With vdW-DF3-opt1, we obtain for Mo5S2Se6Te2 (space group P3m1) a volume per atom of 21 Å³ per atom.
With DFT (LDA), we obtain for SbNTe (space group P2_1/c) (+3% biaxial strain in the (001) plane) a calculated min. direct gap of 0.890 eV.
Calculations on CaZnBr2 (space group R-3m) with DFT-r2SCAN yield an average electron effective mass of 0.57 m0.
With DFT (LDA), we obtain for In8N5P3 (space group P3m1) a calculated band gap of 0.0 eV.